Formula  Symmetry  System  Theory  Remark  Result
NaSbO3  Cmcm  -1% uniaxial strain along [010]  SevenNet-l3i5 (machine-learned potential)  -  strain energy per atom 0.880 meV/atom; tension-positive uniaxial stress -2.388 GPa
Ti$_3$Nb$_2$V$_2$N$_7$  R3m  +0.75% biaxial strain in the (0001) plane  PBEsol  doubtful  strain energy per atom 1.555 meV/atom
Pb$_4$SSe$_2$Te  C2/m  -0.75% biaxial strain in the (001) plane  PBEsol  -  strain energy per atom 1.031 meV/atom; half-trace of the in-plane stress tensor (compression negative) -0.744 GPa
BaCr$_2$O$_5$  Pmmn  +4.5% uniaxial strain along [001]  PBEsol  -  strain energy per atom 3.392 meV/atom; tension-positive uniaxial stress 1.831 GPa
ordered GaP$_{0.6}$As$_{0.4}$  C2  +3.38% shear strain between [010] and [001]  PBEsol  -  strain energy per atom 4.716 meV/atom; shear stress 2.119 GPa
AuBiTe  C2/c  +2.4% biaxial strain in the (001) plane, other dimensions held  PBEsol  doubtful: it relaxed to a cell whose proportions differ from the given one's by over 8%  strain energy per atom 10.24 meV/atom; half-trace of the in-plane stress tensor (compression negative) 2.296 GPa
Ca3Mg  Cmcm  +0.75% uniaxial strain along [001]  PET-OMat-S (machine-learned potential)  -  strain energy per atom 0.092 meV/atom; tension-positive uniaxial stress 0.097 GPa
Pb5GeO8  P-1  -1% biaxial strain in the (001) plane  r2SCAN+rVV10  -  strain energy per atom 1.736 meV/atom; half-trace of the in-plane stress tensor (compression negative) -1.536 GPa
GeBi$_6$Te$_{10}$  R$\bar{3}$m  -3.6% biaxial strain in the (0001) plane  r2SCAN+D3(BJ)  -  strain energy per atom 21.08 meV/atom; half-trace of the in-plane stress tensor (compression negative) -2.859 GPa
AgCuAl$_2$S$_4$  I$\bar{4}$2m  +1% biaxial strain in the (001) plane  SevenNet-l3i5 (machine-learned potential)  -  strain energy per atom 0.980 meV/atom; half-trace of the in-plane stress tensor (compression negative) 0.777 GPa
ZrSeS  P$\bar{4}$m2  -0.5% uniaxial strain along [100]  GFN1-xTB (tight binding)  -  strain energy per atom 0.084 meV/atom; tension-positive uniaxial stress -0.208 GPa
Nb$_3$WSi$_2$C$_6$  P3m1  +1.5% shear strain between [11-20] and [0001]  r²SCAN  -  strain energy per atom 0.434 meV/atom; shear stress 0.740 GPa
MgCd$_2$Zn$_2$O$_5$  I$\bar{4}$m2  -0.8% biaxial strain in the (001) plane  SCAN+rVV10  -  strain energy per atom 0.482 meV/atom; half-trace of the in-plane stress tensor (compression negative) -0.633 GPa
LaCuPb  P6$_3$mc  +1.5% biaxial strain in the (10-10) plane  PET-OMAD-S (machine-learned potential)  -  strain energy per atom 3.121 meV/atom; half-trace of the in-plane stress tensor (compression negative) 1.349 GPa
Cd$_6$S$_2$SeTe$_3$  P3m1  -2.4% biaxial strain in the (10-10) plane  PET-MAD-S 1.6+D3(BJ) (machine-learned potential)  -  strain energy per atom 6.921 meV/atom; half-trace of the in-plane stress tensor (compression negative) -1.524 GPa
AlB$_4$N$_5$  I$\bar{4}$  -3% uniaxial strain along [001]  PET-MAD-S 1.6 (machine-learned potential)  -  strain energy per atom 9.793 meV/atom; tension-positive uniaxial stress -15.52 GPa
HfNbF$_6$  Fm$\bar{3}$m  -0.5% biaxial strain in the (111) plane  CHGNet 0.3.0 (machine-learned potential)  -  strain energy per atom 0.060 meV/atom; half-trace of the in-plane stress tensor (compression negative) -0.062 GPa
Si$_2$N$_2$O  Cmc2$_1$  +3.6% shear strain between [100] and [001]  r²SCAN  -  strain energy per atom 3.097 meV/atom; shear stress 2.303 GPa
Fe$_3$Ir  P6$_3$/mmc  -1.5% biaxial strain in the (0001) plane  MACE-MPA-0 (machine-learned potential)  -  strain energy per atom 3.636 meV/atom; half-trace of the in-plane stress tensor (compression negative) -3.470 GPa
Pb$_4$H$_6$Cl$_{10}$Si$_4$  P$\bar{1}$  -3.6% uniaxial strain along [100], other dimensions held  rVV10  -  strain energy per atom 2.434 meV/atom; tension-positive uniaxial stress -0.917 GPa
orthorhombic TiNiSi  -  +2% uniaxial strain along [100]  CHGNet 0.3.0 (machine-learned potential)  -  strain energy per atom 0.917 meV/atom; tension-positive uniaxial stress 1.261 GPa
HfRhP  Pnma  +3% biaxial strain in the (001) plane  r²SCAN  -  strain energy per atom 29.69 meV/atom; half-trace of the in-plane stress tensor (compression negative) 10.07 GPa
TiTa$_3$B$_4$  Pmm2  +2.4% uniaxial strain along [001], other dimensions held  PET-OMat-S (machine-learned potential)  -  strain energy per atom 9.896 meV/atom; tension-positive uniaxial stress 11.19 GPa
RbZnAuTe$_2$  Cmme  +2.4% biaxial strain in the (010) plane, other dimensions held  r²SCAN  -  strain energy per atom 4.716 meV/atom; half-trace of the in-plane stress tensor (compression negative) 0.953 GPa
Li4CrFe3O8  P2/m  -0.8% biaxial strain in the (001) plane  PBEsol  doubtful  strain energy per atom 1.432 meV/atom; half-trace of the in-plane stress tensor (compression negative) -3.091 GPa
U2CoS5  C2/c  +1.5% biaxial strain in the (001) plane  PET-OMat-S (machine-learned potential)  -  strain energy per atom 2.760 meV/atom; half-trace of the in-plane stress tensor (compression negative) 1.528 GPa
hexagonal diamond Si  P63/mmc  -2.4% biaxial strain in the (11-20) plane  LDA  -  strain energy per atom 15.52 meV/atom; half-trace of the in-plane stress tensor (compression negative) -5.254 GPa
CdHgSTe  P3m1  +1% biaxial strain in the (11-20) plane  PBEsol  -  strain energy per atom 1.079 meV/atom; half-trace of the in-plane stress tensor (compression negative) 0.672 GPa
AgAlSe$_2$  P$\bar{4}$m2  +3% biaxial strain in the (001) plane, other dimensions held  r2SCAN+D3(BJ)  -  strain energy per atom 16.34 meV/atom; half-trace of the in-plane stress tensor (compression negative) 3.450 GPa
Au5Sn  R32  -1.5% biaxial strain in the (0001) plane  PET-OMat-S (machine-learned potential)  -  strain energy per atom 2.517 meV/atom; half-trace of the in-plane stress tensor (compression negative) -1.501 GPa
C1b NiMnSb  -  +1.5% biaxial strain in the (001) plane  PET-OMat-S (machine-learned potential)  -  strain energy per atom 3.789 meV/atom; half-trace of the in-plane stress tensor (compression negative) 2.381 GPa
TiNbMoCu  Pmmm  +0.5% biaxial strain in the (001) plane  SevenNet-l3i5 (machine-learned potential)  -  strain energy per atom 0.287 meV/atom; half-trace of the in-plane stress tensor (compression negative) 0.564 GPa